Computed values

At the AM05 level, Zr5TaGe4 in P4/m shows a density of states within about 0.4 eV of the Fermi level of 0.639 states/eV per atom.
According to GGA-PBEsol, neutral v$_\text{Ge}$ (site 3 of 5) in SnGe$_5$Si$_8$ in R3m (supercell of 42 atoms) (remark: doubtful: a label or description may not fit the structure that was computed) has a density of states within about 0.4 eV of the Fermi level of 0.169 states/eV per atom.
At the r2SCAN+SOC level, MgYCu in Pbcm shows a density of states within about 0.4 eV of the Fermi level of 0.638 states/eV per atom.
According to HSE, In substituting for Ag in AgCu2 in Fd-3m (1 in 8) has a density of states within about 0.4 eV of the Fermi level of 0.260 states/eV per atom.
According to r²SCAN, neutral Mg$_\text{Pt}$ (site 1 of 3) in AlPt$_5$Mg$_4$ in P4/mmm (supercell of 40 atoms) has a density of states within about 0.4 eV of the Fermi level of 0.234 states/eV per atom.
At the BEEF-vdW level, Zr$_3$Hf$_3$CN$_3$ in P1 shows a density of states within about 0.4 eV of the Fermi level of 0.563 states/eV per atom.
At the GGA-PBEsol level, neutral Rh$_\text{Hf}$ in Rh$_3$Hf$_2$Y in P4/mmm (supercell of 24 atoms) shows a density of states within about 0.4 eV of the Fermi level of 0.714 states/eV per atom.
According to r²SCAN, Ge$_\text{Al}$ in Al$_3$Au$_2$Y in P6/mmm (substituted fraction x = 1/18) has a density of states within about 0.4 eV of the Fermi level of 0.283 states/eV per atom.